Computed values

PdPt<sub>6</sub>Sn<sub>4</sub> (P3m1) by PET-OMat-S (machine-learned potential) (remark: without LO-TO splitting) → highest-frequency Γ mode without LO–TO splitting 201 cm⁻¹